Task: estimate the r2SCAN+D4 result for 1T-ZrTe2 [P-3m1].
Answer: bandwidth of hyperbolic dispersion 0.00 eV, C* value in CIELAB colour space 21, color coordinate L* 66, redness (a*) 13, color coordinate b* 17 and −ε′/ε″ (633 nm) 0.26

Task: estimate the r²SCAN result for RaBiO2Br [I41/amd].
Answer: r2SCAN electronic dielectric constant 4.08